DFT results

[PBEsol] C3Si2Ti [P3m1, no. 156], at a pressure of 5 GPa (remark: without LO-TO splitting): maximum zone-center phonon frequency (no LO-TO splitting) = 894 1/cm